* InAl2P3 [Immm]: DFT-PBEsol min. optical phonon freq. at Γ (imag. as negative) 82.20 cm⁻¹
* L12 NbRu<sub>3</sub> [No. 221], -2.4% biaxial strain in the (111) plane: r2SCAN+rVV10 N(E) within ~0.2 eV of E<sub>F</sub> 0.999 states/eV per atom, mean Fermi velocity ⟨v<sub>F</sub>⟩ 5.258 10⁵ m/s, energy relative to the unstrained structure 33.97 meV atom⁻¹, avg. in-plane stress (+ = tension) -16.47 GPa
* LaCr2Si2C [P4/mmm], -0.5% uniaxial strain along [001]: DFT-PBEsol min. optical phonon freq. at Γ (imag. as negative) 165.5 cm⁻¹
* ordered Ta<sub>1.5</sub>Nb<sub>2.5</sub>Pt [No. 38]: hybrid DFT (HSE06) cell volume per atom 17 Å³/atom
* ZrPt<sub>2</sub>S<sub>2</sub>Te<sub>4</sub> [No. 156], at 1.5 GPa: DFT (r2SCAN) N(E) within ~0.2 eV of E<sub>F</sub> 0.382 states/eV per atom
* CsRbCd2P2 [P4mm], -1.6% biaxial strain in the (001) plane: DFT (LDA) energy relative to the unstrained structure 3.243 meV atom⁻¹, avg. in-plane stress (+ = tension) -1.195 GPa
* YTi<sub>2</sub>N<sub>3</sub> [No. 164], on the lattice of YHf2N3: DFT-PBEsol min. optical phonon freq. at Γ (imag. as negative) 98.24 cm⁻¹
* BaSrAg2Zn2 [P-3m1]: PET-OMAD-S (machine-learned potential) cell volume per atom 26 Å³/atom